formula	symmetry	theory	remark	result
NaZnAsO4 (sodium zinc arsenate)	I-4	PBEsol+D3(BJ)	-	calculated E_g^dir 3.296 eV
BiCdIO2	I4mm	PBEsol	without LO-TO splitting	maximum zone-center phonon frequency (no LO-TO splitting) 445 1/cm